First-principles data

When substitutional Bi on the Ge site in calcium metagermanate perovskite in No. 62 (1/8 substitution) is calculated with r2SCAN+D3(BJ)-ATM, the net spin magnetisation per cell is 1 μB and the largest atomic spin magnetic moment is 0.162 μB.
When the (10-10) surface of Sc4RhPd2Au in R-3m (4.0 Å film) is calculated with DFT-HSE06, the mean density of states in a window of roughly ±0.2 eV centred on E<sub>F</sub> is 0.511 states/eV per atom.
When Mn substituting for Cu in Ag5Cu in P-3m1 (1 in 4) is calculated with DFT-HSE06 (remark: doubtful), the substitution energy is -0.42 eV.
When Si substituting for P in CsPO2H2 in Pnma (1 in 8) is calculated with r2SCAN+rVV10, the net spin magnetisation per cell is 1 μB and the largest atomic spin magnetic moment is 0.239 μB.
We ran DFT-PBEsol on a slab model of the (110) surface of SnPd<sub>2</sub>Y (~7 Å thick, outermost Pd replaced by Au) and found that its WF is 3.90 eV.
We ran DFT-PBEsol on the (110) surface plane of tetragonal Al<sub>5</sub>Co<sub>4</sub>Ru in No. 123 (8.1 Å slab) and found that its surface energy is 2.46 J m-2.
We ran DFT-HSE06 on the (100) surface plane of tetragonal AuLaN in No. 129 (7.3 Å slab) and found that its mean density of states in a window of roughly ±0.2 eV centred on E<sub>F</sub> is 0.146 states/eV per atom.
When the (11-20) surface plane of hexagonal ScCsS<sub>2</sub> in No. 194 (5.7 Å slab) is calculated with DFT-PBEsol, the ionisation energy is 3.89 eV.
When the (110) surface plane of tetragonal RuTa<sub>2</sub> in No. 123 (6.7 Å slab) is calculated with DFT-r2SCAN, the surface energy is 2.66 J m-2.
When rhombohedral H<sub>3</sub>OBr in No. 160 is calculated with PBEsol+D3(BJ), the computed widest DOS gap near the Fermi level E<sub>F</sub> is 4.305 eV and the computed highest occupied to lowest unoccupied eigenvalue gap is 4.305 eV.
We ran vdW-DF-C09 on the (101) surface of CaLaCo4P4 in P4/mmm (14.2 Å film) (remark: doubtful: it includes the strain energy of another functional's geometry) and found that its surface energy is 1.71 J m-2.
When K substituting for Sr in SrRh2B2N in I4/mmm (1 in 5) is calculated with DFT-HSE06, the mean density of states in a window of roughly ±0.4 eV centred on E<sub>F</sub> is 0.184 states/eV per atom.
We ran DFT-r2SCAN on cubic Zr<sub>2</sub>Hf<sub>6</sub>N in No. 225 and found that its lattice constant a is 9.009 Å.
When monoclinic Mn<sub>2</sub>V<sub>6</sub>Ti in No. 12 is calculated with DFT-r2SCAN, the atomic volume is 12.8 Å³/atom.
We ran HSE03 on the (010) surface of Rb2Pd3S4 in Fddd (8.0 Å film) (remark: doubtful: it includes the strain energy of another functional's geometry) and found that its surface energy is 0.90 J m-2.
When monoclinic Hf<sub>3</sub>Sc<sub>2</sub>YCN<sub>5</sub> in No. 8 is calculated with TM, the mean density of states in a window of roughly ±0.4 eV centred on E<sub>F</sub> is 0.186 states/eV per atom.